Pd2Hg in Pnma
functional: r2SCAN+rVV10
formation energy: -0.23 eV/atom

ZrHgCd in F-43m
functional: r2SCAN
formation energy: -0.05 eV/atom

YV3B2 in P6/mmm
functional: PBEsol
formation energy: -0.23 eV/atom

TlBi in Cmcm
functional: r2SCAN+rVV10
formation energy: 0.06 eV/atom

ZrTi4C2N3 in R-3m, No. 166
functional: PBEsol
formation energy: -1.51 eV/atom

Ta2MoC3 in P6_3/mmc, No. 194
functional: r2SCAN
formation energy: -0.44 eV/atom

Cs3Ca2H4F3 in I4/mmm
functional: r2SCAN+rVV10
formation energy: -1.84 eV/atom

Zr2ReTc3 in R-3m, No. 166
functional: r2SCAN
formation energy: -0.34 eV/atom

RaBaPt2 in P-6m2, No. 187
functional: PBEsol
formation energy: -0.68 eV/atom

Na13Sn3Se2 in I4/mmm, No. 139
functional: r2SCAN
formation energy: -0.50 eV/atom

CaYAl2Si2 in P-6m2, No. 187
functional: r2SCAN
formation energy: -0.53 eV/atom

LaLuAl2O6 in Pmn2_1, No. 31
functional: r2SCAN
formation energy: -3.57 eV/atom

LiNi6Si4 in P-6m2, No. 187
functional: r2SCAN
formation energy: -0.49 eV/atom

Cs3BP2 in C2/c, No. 15
functional: r2SCAN+rVV10
formation energy: -0.59 eV/atom

KAsS2 in C2/c, No. 15
functional: r2SCAN
formation energy: -0.75 eV/atom

ThPtSn in P6_3mc, No. 186
functional: r2SCAN
formation energy: -1.08 eV/atom